{"compound": "LaZrAs", "space_group": "I4/mmm", "method": "r2SCAN", "nearest neighbours (Zr–As) [Å]": 2.91, "nearest neighbours (La–As) [Å]": 3.13}
{"compound": "Ag₇Te₃Se", "space_group": "Cm", "method": "r²SCAN+rVV10", "nearest neighbours (Ag–Se) [Å]": 2.66, "nearest neighbours (Ag–Te) [Å]": 2.77}
{"compound": "VCr₅Ge₂", "space_group": "P-4m2", "method": "r2SCAN", "nearest neighbours (Cr–Cr) [Å]": 2.27, "nearest neighbours (V–Cr) [Å]": 2.29, "nearest neighbours (Cr–Ge) [Å]": 2.55}
{"compound": "Ca₂Rh₂GaSn₃", "space_group": "Cm", "method": "r2SCAN", "nearest neighbours (Rh–Ga) [Å]": 2.60, "nearest neighbours (Rh–Sn) [Å]": 2.67, "nearest neighbours (Ca–Rh) [Å]": 2.93}
{"compound": "C₁₂H₃₂CuLi₂O₁₈", "space_group": "P1", "method": "r²SCAN+rVV10", "nearest neighbours (H–O) [Å]": 0.97, "nearest neighbours (H–C) [Å]": 1.09, "nearest neighbours (C–O) [Å]": 1.39, "nearest neighbours (Li–O) [Å]": 1.88, "nearest neighbours (Cu–O) [Å]": 1.94}
{"compound": "Cu₁₇Mg₇O₂₄", "space_group": "Pmm2", "method": "r²SCAN+U", "nearest neighbours (Cu–O) [Å]": 1.92, "nearest neighbours (Mg–O) [Å]": 2.01}
{"compound": "Ruddlesden–Popper Ho₂Ti₂O₅S₂", "method": "r2SCAN", "nearest neighbours (Ti–O) [Å]": 1.80, "nearest neighbours (Ho–O) [Å]": 2.42, "nearest neighbours (Ho–S) [Å]": 2.80}
{"compound": "Rb₂HgF₅", "space_group": "C2/c", "method": "r2SCAN", "nearest neighbours (Hg–F) [Å]": 2.08, "nearest neighbours (Rb–F) [Å]": 2.75}